LAK on r²SCAN geometries predicts that an O atom (bonded to 1 In, 1 Ga and 2 Zn; 2.88 Å from the defect) at interstitial H (charge -1; as a hydroxyl; nearest metals Zn at 2.3 Å, In at 2.6 Å, Zn at 2.9 Å, In at 2.9 Å and Ga at 2.9 Å) in amorphous InGaZnO4 of low density (5.53 g/cm³) (remark: such values missed their lab check; a learned potential made the glass; metals trap two of the electrons, and in HSE06 such forms are almost never as stable as charge +1; the sign means little, as η is near 1) has a ¹⁷O QCC (C_Q) of 3.82 MHz.
DD-RSH-CAM gives H on Se's site in cristobalite-like GeSe2 in I-42d a nearest-neighbor H-Ge distance (charge state +1) of 1.53 Å, a H dopant offset from the lattice site at q = +1 of 0.81 Å, a nearest-neighbor H-Ge distance (charge state 0) of 1.80 Å, a H dopant offset from the lattice site at q = 0 of 0.94 Å, a nearest-neighbor H-Ge distance (charge state -1) of 1.54 Å and a H dopant offset from the lattice site at q = -1 of 0.93 Å.
r²SCAN+rVV10 gives the reaction Ru(dmbd)(CO)3 → Ru(dmbd)(CO)3* (between the inhibitors; Ru(dmbd)(CO)3 = tricarbonyl(2,3-dimethylbutadiene)ruthenium) at a full inhibitor layer of butanal (bound by butanal → C4H7O* + ½ H2; 3.8 per nm²), less one molecule per cell, on clean Ru(0001) surface (1.57 nm² surface unit cell) (remark: not checked against measurements; the inhibitors move aside, over an unknown barrier) an energy change of reaction from isolated reactants to adsorbed products of -3.14 eV.
r²SCAN+rVV10 gives the reaction Al-N + H2 → Al-H + H-N of one molecule with one Al-N bond in amorphous phase of AlN (local geometry of one site picked for a low-energy final state: 1.79 Å bond from the attacked Al (4 N ligands) to the leaving N (bound to 3 Al, angles to the bond 107° and 136°)) (remark: a learned potential made the glass) a ZPE correction to the energy of the reactant complex (relative to the isolated molecule and pristine glass) of 0.20 eV.
r²SCAN ΔSCF on r²SCAN+rVV10 geometries gives a Sn atom (in C6H20N3Sn, which has no bond to the surface; bonded to 3 N) of reacted Sn(NMe2)4 (split into C6H20N3Sn (with H2 from the slab, with no bond to the surface) and C2H7N (with H from the slab, with no bond to the surface)) on (111) surface of TiN with a full oxygen overlayer where the next nitrogen layer would lie and hydrogen on every third oxygen atom (adsorbate coverage of 1.08 per nm²) (remark: not checked against measurements; an idealized termination; other products may be lower; the hole is probably overscreened in this small cell; a charge-transfer final state, so the main line may lie higher) a core-level Sn 3d5/2 binding-energy shift (relative to Sn bonded to 4 N in gaseous Sn(NMe2)4, after adding the adsorbate-free surface's work function) of -1.40 eV and a final-state (screening) part of the Sn 3d5/2 shift (relative to Sn bonded to 4 N in gaseous Sn(NMe2)4, after adding the adsorbate-free surface's work function) of -1.15 eV.
rev-vdW-DF2 on r²SCAN+rVV10 geometries gives one lead atom on free-standing monolayer 1H-WS2 with one tungsten vacancy (remark: the same calculation in r2SCAN+rVV10 missed its lab check) an E_sheet + E_free atom − E_sheet+atom at the most stable site of 3.43 eV, an ETS − E_free atom for penetration through the sheet of -1.86 eV, a relative energy of the deepest site (zero: adatom on pristine sheet) of -2.44 eV and an energy difference between the penetration transition state and an adatom on the pristine sheet, positive if the transition state is higher of -0.87 eV.
r²SCAN on r²SCAN+rVV10 geometries predicts that a C atom (in a molecule with no bond to the surface; bonded to 3 H and N; one of 4 alike) of intact adsorbed Zr(NEtMe)4 on amorphous SiO2 with 4.1 OH per nm² (coverage 0.69 per nm²) (remark: one small patch, and a learned potential made the glass; the surface is metastable, as it has a lower form; at best metastable, as a reacted form is lower) has a ground-state q_Bader(C) of 0.28 e, a C Bader charge (core-hole state, incl. hole charge) of -0.76 e, a gain in QTAIM electron population of the adsorbate due to the core hole (exaggerates the charge transfer) of 0.07 and a spread of the C 1s initial-state shifts across like atoms (highest minus lowest) of 0.30 eV.
rev-vdW-DF2 gives Rh(100) with one Rh atom 1.8 Å below the surface replaced by C (C shifts off the site during geometry optimization) (remark: this method missed its lab check on pure metals) a reaction energy for C substitution on the Rh site, consuming CH4(g) and producing 2 H2(g) and Rh(s) of 2.06 eV and a segregation energy relative to the equivalent site 3.7 Å below the surface (negative if this site is favored) of -1.52 eV.
ωB97M-V//r²SCAN+rVV10 gives the ligand transfer F* + Si(CH3)4 → CH3* + SiF(CH3)3, which hands CH3 to a top Zr atom (originally bonded to 5 F and 3 O) on surface-fluorinated monoclinic ZrO2(-111) (F coverage: 18.0 atoms/nm²) (surface unit cell of 1.33 nm²) (remark: not checked against measurements; other bonds change too; the product has a lower form; the starting site has a lower form; the surface is metastable, as it has a lower form) a reaction energy at infinite separation of both reactants and products of 1.36 eV and a reaction energy of the product desorption step of 1.32 eV.
r²SCAN + Boltzmann transport with a constant mean free path gives AgTe3 in Im-3m (cell and coordinates from the r²SCAN meta-GGA) (remark: this method missed its lab check; without dispersion, so weakly bound layers or chains may lie too far apart; the lattice has imaginary phonons at 295 K in one or more functionals) an apparent carrier concentration from the magnitude of the mean Hall coefficient at 295 K of 4.72 ×10²² cm⁻³ and a Hall mobility per nanometre of carrier mean free path (T = 295 K) of 1.10 cm² V⁻¹ s⁻¹.
scalar-relativistic PBE0 predicts that an isolated Br⁰–Pt⁰ atom pair (vs. Ecm, classical scattering on the repulsive part of V(r), lowest state found) (remark: not checked against measurements) has a momentum-transfer cross section at 100 eV of 4.84 Å², a momentum-transfer cross section at 300 eV of 3.21 Å², a momentum-transfer cross section at 1000 eV of 1.84 Å² and a momentum-transfer cross section at 3000 eV of 1.02 Å².
r²SCAN with semicore states predicts that an O atom (bonded to 2 Ga and 2 Zn at 1.87 to 2.14 Å) in amorphous indium gallium zinc oxide with an atomic ratio of In:Ga:Zn = 3:1:2 (pristine structure from quench run 5) (remark: such values missed their lab check; a learned potential made the glass) has a ¹⁷O QCC (C_Q) of 3.40 MHz.
LC-ωPBE-D3(BJ)/SMD//B3LYP-D4 gives the aqueous reaction H2O2 + Al(OH)2(NHAl(OH)2(H2O))(H2O) → Al(OH)2(OOH)(H2O) + Al(OH)2(NH2)(H2O) (undissociated molecules at 1 mol/L in pure water, no explicit solvent) (remark: checked against only a few measurements) a ΔG of reaction (25 °C) of -13.4 kJ mol⁻¹.
ωB97M-V//ωB97X-D3(BJ) predicts that the gas-phase dissociation GaH3(thf)⁺ → GaH2(thf)⁺ + H (thf: tetrahydrofuran) (remark: not checked against measurements) has a dissociation energy (T = 0 K) of 0.04 eV.
DD-r²SCAN predicts that the Pt_{Ga} defect in ZB GaAs (spin magnetic moments of 1 and 0 μB in charge states 0 and -1, respectively) (remark: the spin is unsure; a lower electronic state was found; such values missed their lab check) has a vertical emission energy for radiative capture of an electron by the defect in charge state 0 of 0.45 eV, a vertical photoionisation energy for electron release from charge state -1 of 0.77 eV, an Eem^vert (h⁺ capture, initial q = -1) of 0.58 eV and a vertical hole photoionization energy of the defect in charge state 0 of 0.90 eV.
RPBE//rev-vdW-DF2 predicts that H loss from SiH4* to give SiH3* and H* on the Si-terminated (210) facet of TiSi (axis convention b < c < a) (remark: not checked against measurements) has a reaction energy relative to isolated adsorbed species, without coadsorbate interactions of 0.03 eV.
RPBE on rescaled rev-vdW-DF2 geometries gives the Mo_Ni defect 0.5 Å beneath the Ni/Si-terminated (111) surface of NiSi (axes chosen so that b < a < c) (remark: the same calculation in rev-vdW-DF2 missed its lab check on pure metals) a substitution energy of Mo for Ni relative to solid Mo and ferromagnetic bulk Ni of 1.55 eV and a segregation energy relative to the equivalent site 4.0 Å below the surface (negative if this site is favored) of 0.26 eV.
r²SCAN+rVV10 gives H2O adsorbed on a full inhibitor layer of bis(dimethylamino)dimethylsilane (bound by SiMe2(NMe2)2 + H* → SiC4H12N* + C2H7N; 3.1 per nm²) on amorphous Ta2O5 with 4.7 OH per nm² (1.27 nm² cell) (remark: one patch of a glass that a learned potential made; the slab has a lower form) a shortest O–Ta distance between the molecule and the surface (O in the molecule, Ta in the surface) of 2.35 Å, a shortest H–O distance between the molecule and the surface (H in the molecule, O in the surface) of 2.23 Å and a net QTAIM (Bader) charge of the adsorbed species of 0.04 e.
transition-state theory on r²SCAN+rVV10 predicts that the reaction O-H* + AlMe2(OiPr) → O-AlMe2* + iPrOH (AlMe2(OiPr) = isopropoxodimethylaluminium) at a full inhibitor layer of acetic acid (bound by AcOH + OH* → C2H3O2* + H2O; 5.4 per nm²) on non-crystalline Al2O3 with 7.2 surface OH groups per square nanometer (1.11 nm² supercell, gas pressure 10 Pa) (remark: not checked against measurements; one patch of a glass that a learned potential made; the reference layer relaxed to a lower form; the slab has a lower form; with estimated vibrations) has a log₁₀ of the net reaction rate per surface site (s⁻¹) at 150 °C, side reactions ignored of -15.6, a log₁₀ of the net reaction rate per surface site (s⁻¹) at 250 °C, side reactions ignored of -13.7 and a log₁₀ of the net reaction rate per surface site (s⁻¹) at 350 °C, side reactions ignored of -12.4.
PBEsol on r²SCAN+rVV10 geometries predicts that a freestanding rutile-type TiO2 (P42/mnm) nanosheet with (100) faces and a thickness of 6 cation layers ((2×2) cell, 1 H2O(ads)/54 Å² on each side) (remark: not checked against measurements; these methods wrongly put other TiO2 phases below rutile) has a 0 K formation energy E_f relative to bulk rutile (P42/mnm) and H2O(g) of 133.9 meV per cation.
scalar-relativistic LDA predicts that an isolated In⁰–W⁰ atom pair (lowest state found, referenced to the free atoms) (remark: not checked against measurements) has an energy relative to the separated atoms at R = 0.4 Å of 8026.6 eV, an energy relative to the separated atoms at R = 0.45 Å of 5534.1 eV, an energy relative to the separated atoms at R = 0.5 Å of 3925.8 eV, an energy relative to the separated atoms at R = 0.6 Å of 2130.3 eV, an energy relative to the separated atoms at R = 0.7 Å of 1217.7 eV and an energy relative to the separated atoms at R = 0.8 Å of 712.3 eV.
r²SCAN+rVV10 gives a surface Mo atom (bonded to 10 Mo, and to Cl of the adsorbate; level with the adsorbate-free surface's top heavy atom; one of 6 alike) beside the adsorbed product of the step MoCl5 → MoCl4* + Cl* on clean Mo(110) surface (adsorbate coverage of 0.89 per nm²) (remark: the product may have lower forms) a minimum bond distance r_min(Mo–Mo) of 2.62 Å, a d_max(Mo–Mo) of 3.16 Å and a Mo–Cl bond length to the adsorbate of 2.76 Å.
RPBE on r²SCAN geometries gives one impact of a neutral 15 eV Ar atom on clean m-HfO2(-111) (incident along the normal, aimed at a point 0.1 Å from the highest Hf atom, on a line that passes 1.69 Å from O at the top and 0.10 Å from Hf 0.9 Å below the top, slab at 0 K, at the moment of the greatest force on the projectile) (remark: not checked against measurements; one trajectory, not a mean) a potential energy V (zero for the slab at rest with the projectile far away) of 13.34 eV.
r²SCAN + T-matrix and Boltzmann transport predicts that the Sn_{C} defect in 4H-SiC in P63mc (4H, hexagonal carbon site, +2 charge state, defect density 1e20 cm⁻³, electron-phonon scattering neglected, isotropic average) (remark: this method missed its lab check on dopants that give free carriers; the defect's scattering is probably a little low; rough, as its electronic state depends on the k-points) has a 200 K lattice thermal conductivity of 147 W/(m K), a 400 K lattice thermal conductivity of 84.0 W/(m K) and a 600 K lattice thermal conductivity of 63.7 W/(m K).
transition-state theory on optB88-vdW//r²SCAN+rVV10 gives the reaction Ru(tmm)(CO)3 → Ru(tmm)(CO)2* + CO (Ru(tmm)(CO)3 = tricarbonyl(trimethylenemethane)ruthenium) at a full inhibitor layer of (dimethylamino)trimethylsilane (bound by SiMe3(NMe2) + H* → SiC3H9* + C2H7N; 2.7 per nm²), less one molecule per cell, on amorphous WO3 with 4.1 × 10¹⁴ OH/cm² (model of W native oxide) (1.46 nm² supercell, gas pressure 10 Pa) (remark: not checked against measurements; an unconfirmed saddle; one patch of a glass that a learned potential made; with estimated vibrations) a log₁₀ of the net reaction rate per surface site (s⁻¹) at 150 °C, side reactions ignored of -8.8, a log₁₀ of the net reaction rate per surface site (s⁻¹) at 250 °C, side reactions ignored of -7.1 and a log₁₀ of the net reaction rate per surface site (s⁻¹) at 350 °C, side reactions ignored of -5.9.
LAK on r²SCAN geometries predicts that a Zn atom (bonded to 4 O; 3.98 Å from the defect) at an O vacancy holding two H (charge 0; as two H on metals; the missing O was bonded to 2 Ga and 1 Zn; nearest metals Zn at 1.9 Å, Ga at 1.9 Å, Ga at 2.1 Å, Ga at 3.0 Å and Ga at 3.1 Å) in amorphous indium gallium zinc oxide with an atomic ratio of In:Ga:Zn = 1:1:4 (remark: such values missed their lab check; a learned potential made the glass; includes a lasting rearrangement of the glass; the sign means little, as η is near 1) has an electric quadrupole interaction constant C_Q(⁶⁷Zn) of -11.5 MHz.
rev-vdW-DF2//r²SCAN+rVV10 gives the reaction Zr* + F* + CH3OH(g) → Zr(OCH3)* + HF(g) at a top Zr atom (originally bonded to 6 F) on β-phase ZrF4(100) (surface unit cell of 1.54 nm²) (remark: not checked against measurements) a ligand uptake energy (negative = exothermic) of -0.08 eV.
ωB97M-V//PBE0-D3(BJ) gives the gas-phase reaction SbEt3 + NH3 → SbEt2(NH2) + C2H6 (remark: not checked against measurements) a ΔrH(298 K) of -16.3 kJ mol⁻¹, a reaction Gibbs free energy at 298 K and 1 bar of -21 kJ mol⁻¹, a reaction Gibbs free energy at 500 K and 1 bar of -25 kJ mol⁻¹ and a reaction Gibbs free energy at 700 K and 1 bar of -29 kJ mol⁻¹.
PBE0-D3(BJ)//ωB97X-D3(BJ) gives the gas-phase silylation Ti(CH3)Cl3 + Si2H6 → Ti(SiH3)(CH3)Cl2 + SiH3Cl (remark: not checked against measurements) a reaction enthalpy ΔHr (298 K) of 99.2 kJ mol⁻¹.
ωB97M-V/SMD//B3LYP-D4 predicts that the intermediate in the aqueous cleavage of the Si-C bond of Si(OH)2F-CH3 (a cluster model of a low-k organosilicate) by HF (3 further explicit waters, etchant at 1 mol/L, associative path; at this point: adduct) has a Si-C Wiberg bond order (bond to the leaving group) of 0.78, an IAO partial charge of the central Si of 1.86 e and an IAO charge on the leaving C of -0.93 e.
RPBE//rev-vdW-DF2 gives the elementary step SiHOCH3* + * → CH3O* + SiH* on Si-terminated TaSi2(10-12) (remark: the surface itself rearranges) a forward barrier Ea,fwd, referenced to the adsorbed reactant of 0.24 eV.
RPBE ΔSCF on r²SCAN+rVV10 geometries predicts that a Sn atom (bonded to 4 N, and to Ni of the surface) of intact adsorbed Sn(NMe2)4 on clean (110) surface of NiAl (adsorbate coverage of 1.08 per nm²) (remark: its lab check passed, but had no case like this; partly dissociated, with a bond stretched by over 18%; its calibration, in a metal, may not carry over) has a Sn 3d5/2 core-level binding energy (CLBE, Fermi-level reference, aligned to one measured peak) of 485.78 eV.